First-principles data

Q: What does ωB97X-D3(BJ) give for gaseous IF⁺ (doublet, cation of: iodine monofluoride)?
A: The d(I–F) is 1.831 Å.